Calculated properties

DFT-r2SCAN predicts that the oxygen vacancy near the interface between Al₂O₃ and As-terminated In₀.₅Ga₀.₅As(001) (depth 2.8 Å into a-Al₂O₃ above interface 1, the upper In₀.₅Ga₀.₅As(001) face with As termination) (remark: one site in one model; shallow levels aren't counted) has a stable charge state for E_F from E_V to E_C in In₀.₅Ga₀.₅As of 0.00 e.